Computed values

compound & symmetry & theory & calculated VBM–CBM gap [eV] \\
\hline
Cs2CdZnSb2 & Ibam & r²SCAN+rVV10 & 0.00 \\
orthorhombic RbBeVSe$_3$ & Cmcm, no. 63 & HSE06 & 1.23 \\
Pu2BrF4 & R-3m & HSE06 & 0.15 \\
triclinic C$_{13}$H$_{15}$NO$_6$ & P$\bar{1}$, no. 2 & r²SCAN+rVV10 & 2.88 \\
orthorhombic La$_6$In$_5$Al & Immm, no. 71 & r²SCAN & 0.00 \\
monoclinic B$_2$H$_6$ (diborane(6)) & P2$_1$/c, no. 14 & r²SCAN+rVV10 & 5.75 \\
triclinic C$_7$H$_{11}$KO$_9$S & P$\bar{1}$, no. 2 & HSE06 & 4.25 \\
monoclinic RbHP$_2$O$_6$ & C2/c, no. 15 & HSE06 & 7.24 \\
Ca₂UF₈ & #139 & HSE06 & 3.46 \\
monoclinic Li$_2$C$_2$O$_4$ (lithium oxalate) & P2$_1$/c, no. 14 & HSE06 & 5.34 \\
Ba6Ni7F26 & Immm & HSE06 & 5.91 \\
triclinic C$_9$H$_{10}$EuNO$_{12}$ & P$\bar{1}$, no. 2 & HSE06 & 2.94 \\
monoclinic TlAgBe$_2$F$_6$ & C2/c, no. 15 & HSE06 & 5.24 \\
monoclinic NaYbP$_2$O$_7$ & P2$_1$/c, no. 14 & r²SCAN & 1.05 \\
FeF4 & P21/c & r²SCAN+U+rVV10 & 1.76 \\
trigonal Gd$_2$SiAt$_2$ & P$\bar{3}$m1, no. 164 & HSE06 & 0.39 \\